Simulation summary

Task: estimate the HSE06 ΔSCF on r2SCAN+rVV10 geometries result for a surface Hf atom (bonded to 7 O; 1.8 Å below the adsorbate-free surface's top heavy atom) beside intact adsorbed Hf(OMe)4 on hydroxylated monoclinic HfO2(-111), with 2.3 terminal OH and 2.3 bridging OH per nm² (coverage 0.76 per nm²) (remark: its lab check passed, but had no case like this; a bond of the surface opens; less sure for a transition metal in a compound).
Answer: core-level Hf 4f7/2 binding-energy shift (relative to the substrate's own line) 0.03 eV